Calculated properties

| formula | space group | case | functional | remark | result |
|---|---|---|---|---|---|
| W | Im$\bar{3}$m, no. 229 | ordered alloy with Sn substituting for 1 of 16 W atoms, W$_{15}$Sn (Pm-3m), neutral cell, [100] uniaxial tension with lateral and shear stresses relaxed | DFT (r2SCAN) | - | σ$_{true}$ (tension, ε = 1%) 3.62 GPa; σ$_{true}$ (tension, ε = 2.5%) 8.56 GPa; σ$_{true}$ (tension, ε = 5%) 15.4 GPa; σ$_{true}$ (tension, ε = 7.5%) 20.4 GPa; σ$_{true}$ (tension, ε = 10%) 23.1 GPa; σ$_{true}$ (tension, ε = 12.5%) 24.2 GPa |
| ZnInGaO$_4$ (zinc indium gallium oxide) | R3m, no. 160 | substitutional boron impurity at the oxygen site, ordered configuration, O site coordinated by 3 Ga and 1 Zn, q = +3, off-site B resembling an interstitial next to a vacancy | DFT (r2SCAN) | its structure depends on the supercell's size | d(B–Ga) for the 3rd closest Ga neighboring B or its starting site 4.07 Å; longitudinal spring constant between boron and its 3rd nearest gallium atom among the neighbors of its relaxed and initial positions 0.3 eV/Å² |
| monoclinic ZrO$_2$ | - | substitutional calcium impurity at the zirconium site next to an interstitial hydrogen atom, charge state 0, total spin 1/2, approximate point group C1 | PBEsol on HSE06 geometries | this charge is never the stable one | total spin-up minus spin-down population of the Ca atoms 0.01 electrons; total spin-up minus spin-down population of the H atoms 0.00 electrons; total spin-up minus spin-down population of the O atoms 1.02 electrons; total spin-up minus spin-down population of the Zr atoms -0.03 electrons |
| amorphous In2O3 | - | O atom (bonded to 4 In; 2.71 Å from the defect) at an O vacancy holding one H (charge +1; as H on metal; the missing O was bonded to 4 In; nearest metals In at 2.3 Å, In at 2.4 Å, In at 2.5 Å, In at 2.5 Å and In at 3.0 Å) | LAK on r²SCAN geometries | such values missed their lab check; a learned potential made the glass | nuclear quadrupole coupling constant C_Q of ¹⁷O 3.91 MHz |
| Zn2SnO4 | P4122 | Ni on Zn's site, on the 4a site with 6 O neighbours at a mean 2.13 Å | hybrid DFT (HSE06) | this method missed its lab check on levels | full width at half maximum of the emission band at room temperature for electron capture at charge +1 0.74 eV |
| gaseous As(SH)3 | - | name: tris(sulfanyl)arsine | binary-encounter-Bethe (BEB) theory on Hartree-Fock orbitals with an ωB97M-V threshold | this method missed its lab check | total electron-impact ionization cross section at the peak 15.6 Å² |
| precursor complex for gas-phase protolysis, MoO$_2$I$_2$ + CH$_3$CH(CH$_3$)OH → MoO$_2$(CH$_3$CH(CH$_3$)O)I + HI | - | multiplicity = 1 | ωB97X-D3(BJ) | - | separation of the hydrogen and iodine atoms between which the reaction forms a bond 2.76 Å; hydrogen-iodine bond order from Mayer analysis for the bond that the reaction forms 0.03 |
| amorphous indium zinc oxide with an atomic In:Zn ratio of 1:3 | - | In atom (with a share of the trapped electrons; neighbours O at 2.21, 2.24 and 2.31 Å; nearest metal Zn at 2.84 Å; 2.73 Å from the defect) at interstitial H (charge -1; as a hydroxyl; nearest metals Zn at 2.3 Å, Zn at 2.4 Å, Zn at 2.4 Å, In at 2.7 Å and Zn at 2.8 Å) | HSE06 on r²SCAN geometries | such values missed their lab check, which had only other elements; a learned potential made the glass; it may ionize in a larger cell; metals trap two of the electrons, and in HSE06 such forms are almost never as stable as charge +1; includes a lasting rearrangement of the glass | C_Q (e²qQ/h) of ¹¹⁵In 338 MHz; asymmetry parameter η of the electric field gradient tensor 0.51 |
| Mo3Al | Pm-3n | Ti on Mo's site | DFT (r2SCAN) | - | Ti Bader charge 1.14 e; atomic magnetic moment of titanium 0 μ_B; defect relaxation volume 0.7 Å3; d$_{min}$(Ti-Mo) 2.47 Å; d$_{min}$(Ti-Al) 2.76 Å |
| aqueous-phase scission of the tin–oxygen bond in Sn(OH)$_3$-OSn(OH)$_3$ (a molecular model for SnO$_2$) by the F⁻ ion | - | 6 additional explicit H₂O, etchant at 1 mol L⁻¹, path starting with binding of the new group at the metal center | PBE0-D3(BJ)/SMD//B3LYP-D4 | this method missed its lab check; includes the metal's uptake of water; the metal may hold too few waters; forms with a further bridge, which can be much lower, were left out | Gibbs free energy of the first transition state (Sn-F bond formation) relative to the separated reactants at 25 °C -66.7 kJ/mol; relative Gibbs energy ΔG of the intermediate (bond uncleaved, incoming non-water group bound to the metal, 25 °C, separated reactants as zero) -120.0 kJ/mol; ΔG$_{PC}$ relative to isolated reactants (T = 25 °C) -109.7 kJ/mol |
| SiO$_2$/GaN(1$\bar{1}$00) | - | Ga atom (bonded to 1 O at 1.81 Å and 3 N at 1.85 to 2.00 Å; 1.8 Å from the defect's centre; 0.8 Å into the GaN from the interface) at an N dangling bond (backed by three Ga) (charge -1; 0.8 Å into the GaN from the interface) in a stack | HSE06 ΔSCF | atoms' shifts narrowly missed their lab check; one small model of the interface | Ga 2p binding energy shift with respect to the same atom without the defect -1.16 eV |
| Cl transfer to the surface (SiCl$_4$* → SiCl$_3$* + Cl*) on the Si-terminated TaSi$_2$(10$\bar{1}$2) slab with a preadsorbed Ta layer of 17.7 atoms nm⁻² | - | lateral cell area: 1.53 nm² | harmonic transition-state theory on RPBE//rev-vdW-DF2 | the surface itself rearranges; an adsorbed state may be short-lived; it may split as it lands; the layer has a lower arrangement that the search missed; the path may rise further; only an estimate, as no saddle converged; may be too fast, as any rise to the separated fragments isn't counted; further bonds break past the saddle; the reactant is unbound in this method, so this means little | decadic logarithm of the forward rate coefficient in s⁻¹ at 200 °C 11.9; decadic logarithm of the forward rate coefficient in s⁻¹ at 300 °C 12.0; decadic logarithm of the forward rate coefficient in s⁻¹ at 400 °C 12.2 |
| periclase (MgO) | - | substitutional fluorine impurity at the oxygen site next to a substitutional nitrogen impurity at the oxygen site, charge +1, spin 1/2, about C2 symmetry, nucleus: Mg with 4 O at 2.02 to 2.10 Å, 1 N at 2.10 Å and 1 F at 2.25 Å, 2.1 Å from the atom with the most spin, mean of 2 alike | hybrid DFT (HSE06) | the sign means little, as η is near 1 | magnesium-25 quadrupole coupling constant eQV_zz/h 8.51 MHz; η$_Q$ 0.90 |
| one H2 molecule on free-standing monolayer 1H-MoS2 with a vacancy of one Mo and three of its S neighbours (cut from the upper face) | - | - | rev-vdW-DF2 on r²SCAN+rVV10 geometries | r2SCAN+rVV10 missed its lab check on the few such cases measured; the defect has reconstructed, with an atom moved to another site | adsorption energy in the physisorption well on the upper side, negative if bound -0.067 eV |
| 4H-SiC | P63mc | Mg on Si's site next to interstitial C, on the quasi-cubic site of Si, net spin 1 μB at charge -1 and 0 μB at charge -2 | DD-r²SCAN | such values missed their lab check | E$_{rel}$ (q = -1, from the q = -2 geometry) 0.52 eV; HR factor, q = -1, starting at the q = -2 geometry 6.9; effective phonon energy ħΩ in charge state -1, along the -1/-2 configuration coordinate 70 meV; E$_{rel}$ (q = -2, from the q = -1 geometry) 0.52 eV; HR factor, q = -2, starting at the q = -1 geometry 6.8; effective phonon energy ħΩ in charge state -2, along the -1/-2 configuration coordinate 72 meV |
| Ga_Zn-doped cubic ZnS (F-43m) at 1.56% Zn-site occupancy (4.0×10^20 cm^-3) | - | periodically repeated neutral dopants, lattice constants fixed at the undoped r2SCAN values, no SOC | TASK on r²SCAN geometries | not checked against measurements | magnetic moment per dopant atom 1 μ_B; atom-resolved magnetic moment M(Ga) 0.40 μ_B; contribution of Ga's neighbours to the magnetic moment 0.34 μ_B |